* Ba3Sr3TiO8 in C2/m: rigid-ion Morse (force field) shear modulus (Hill average) 36.87 GPa, Young's modulus (Hill average) 93.07 GPa, highest zone-centre vibration of the computed cell 588.3 cm⁻¹, Poisson's ratio (Hill average) 0.262, longitudinal speed of sound in a polycrystal 4.792 km/s, transverse speed of sound in a polycrystal 2.721 km/s
* W8TaZr3 in No. 156: EAM (force field) shear modulus (Hill average) 97.49 GPa, Young's modulus (Hill average) 255.3 GPa, highest zone-centre vibration of the computed cell 258.8 cm⁻¹, energy of mixing from TaW2 and ZrW2 in the P63/mmc structure -13.20 meV/atom, Poisson's ratio (Hill average) 0.309, longitudinal speed of sound in a polycrystal 4.927 km/s
* PdWP2 in P63/mmc: DFT-PBEsol shear modulus (Hill average) 79.10 GPa, Young's modulus (Hill average) 209.8 GPa, elastic constant C11 268.1 GPa, elastic constant C12 149.7 GPa, elastic constant C13 164.5 GPa, elastic constant C33 327.6 GPa
* Ba2InPbP in P21/m: PET-MAD-S 1.6 (machine-learned potential) shear modulus (Hill average) 13.98 GPa, Young's modulus (Hill average) 35.65 GPa, Poisson's ratio (Hill average) 0.275, longitudinal speed of sound in a polycrystal 2.858 km/s, transverse speed of sound in a polycrystal 1.592 km/s, elastic Debye temperature 157.3 K